crystal	space group	system	functional	remark	result	experiment
tantalum(IV) selenide (TaSe2)	P63/mmc	-	PBE+D3(BJ)	-	length of lattice vector a 3.424 Å; lattice constant c 12.68 Å	a = 3.431 Å (2H)
gallium(III) phosphide (GaP)	-	P-site As, 1 in 16	PBE	-	length of lattice vector a 5.518 Å; average bond length at the dopant site (4 nearest neighbors) 2.456 Å; relative change in volume per atom 0.823 %	-
NiAs-type titanium monoarsenide	-	Ti-site Cr, under -0.8% of biaxial strain in the (0001) plane, 1 in 18	PBEsol	-	length of lattice vector a 3.583 Å; lattice constant c 6.089 Å; average bond length at the dopant site (6 nearest neighbors) 2.523 Å; relative change in volume per atom -0.390 %	-
titanium chromium nitride (Ti3Cr2N5)	C2/m	-	r2SCAN	-	length of lattice vector a 9.753 Å; unit-cell parameter b 2.984 Å; lattice constant c 7.284 Å; density 5.708 g/cm^3; average distance from each atom to its closest neighbor 2.076 Å; lattice parameter β (conventional cell) 119.3 °	-
CsCo2As2	I4/mmm	Ni substituting for Co, 1 in 10	r2SCAN	-	length of lattice vector a 3.799 Å; lattice constant c 15.00 Å; average bond length at the dopant site (4 nearest neighbors) 2.323 Å; relative change in volume per atom 0.539 %	-
Hf3CN2	P6322	-	PBEsol	-	length of lattice vector a 5.455 Å; lattice constant c 5.423 Å; density 13.68 g/cm^3; average distance from each atom to its closest neighbor 2.268 Å; shortest interatomic distance 2.268 Å	-
TiGeSi	F222	-	PBEsol	-	length of lattice vector a 4.881 Å; unit-cell parameter b 8.366 Å; lattice constant c 8.627 Å; density 5.604 g/cm^3; average distance from each atom to its closest neighbor 2.573 Å; shortest interatomic distance 2.573 Å	-
Sr-Li-Sn compound SrLiSn	P63/mmc	-	PBEsol	-	length of lattice vector a 5.057 Å; lattice constant c 14.80 Å; density 4.320 g/cm^3; average distance from each atom to its closest neighbor 3.085 Å; mean bond length at the Sn site for 3-fold coordination 2.929 Å	-
lithium manganese cobalt arsenide (Li2MnCoAs2)	P-4m2	-	PBE	doubtful	length of lattice vector a 3.808 Å; lattice constant c 6.225 Å	-
Ta-W-Mo compound Ta2WMo2	I4mm	-	PBEsol	-	length of lattice vector a 3.183 Å; lattice constant c 15.99 Å	-
Sc3Al2N5	R-3m	-	PBEsol	-	length of lattice vector a 3.060 Å; lattice constant c 37.15 Å	-
Ti3NiSi4	Pm	As substituting for Si (next to 2 Ni, 3 Si and 4 Ti), 12.5% As	PBE	-	length of lattice vector a 5.066 Å; unit-cell parameter b 3.851 Å; lattice constant c 6.025 Å; average bond length at the dopant site (9 nearest neighbors) 2.609 Å; relative change in volume per atom 0.750 %	-
WC-type NbN	P-6m2	C substituting for N, under -0.5% of biaxial strain in the (0001) plane, 3.7% C	PBE	-	length of lattice vector a 2.945 Å; lattice constant c 2.887 Å; average bond length at the dopant site (6 nearest neighbors) 2.229 Å; relative change in volume per atom -0.024 %	-
ordered Si0.5Ge0.5	P3m1	-	PBEsol	-	length of lattice vector a 3.931 Å; lattice constant c 19.23 Å	-
ordered Al0.5In0.5	R-3m	-	PBE	-	length of lattice vector a 3.179 Å; lattice constant c 15.00 Å	-
ordered In0.5Al0.5N	P3m1	In-site Cd (site 3 of 3), 11.1% Cd	PBEsol	-	length of lattice vector a 3.304 Å; lattice constant c 16.33 Å; average bond length at the dopant site (4 nearest neighbors) 2.190 Å; relative change in volume per atom -0.377 %	-
rock-salt NbC	Fm-3m	Mo substituting for Nb, 1 in 16	r2SCAN	-	length of lattice vector a 4.473 Å; average bond length at the dopant site (6 nearest neighbors) 2.232 Å; relative change in volume per atom -0.518 %	-
ordered Ge1.5Si1.5N4	Cc	-	PBE	-	length of lattice vector a 8.079 Å; unit-cell parameter b 13.93 Å; lattice constant c 5.825 Å	-
bismuth iron aluminum oxide (Bi2FeAlO6)	R3	Fe-site Pb, 1 in 4	PBEsol	not the ground state	length of lattice vector a 5.545 Å; lattice constant c 13.69 Å; average bond length at the dopant site (6 nearest neighbors) 2.158 Å; relative change in volume per atom 3.585 %	-
ordered BaHf0.5Zr0.5O3	P4/mmm	-	r2SCAN	-	length of lattice vector a 4.185 Å; lattice constant c 8.371 Å	-
BiMnSbTe4	-	Sb-site Sn in a sheet, 1 in 4	PBEsol	-	length of lattice vector a 4.207 Å; geometric thickness (center to center of the outermost atoms) 10.71 Å; average bond length at the dopant site (6 nearest neighbors) 3.086 Å; areal strain based on area per atom -0.824 %	-
Ni-Au-Sn compound NiAuSn8	C222	-	PBE	-	length of lattice vector a 6.520 Å; unit-cell parameter b 11.64 Å; lattice constant c 6.558 Å; density 8.041 g/cm^3; average distance from each atom to its closest neighbor 2.757 Å; shortest interatomic distance 2.740 Å	-
TiGeO4	Cmmm	-	r2SCAN	-	length of lattice vector a 6.389 Å; unit-cell parameter b 6.425 Å; lattice constant c 2.902 Å; density 5.143 g/cm^3; average distance from each atom to its closest neighbor 1.909 Å; shortest interatomic distance 1.897 Å	-
GeSiC2	P-4m2	-	r2SCAN	-	length of lattice vector a 3.156 Å; lattice constant c 4.457 Å	-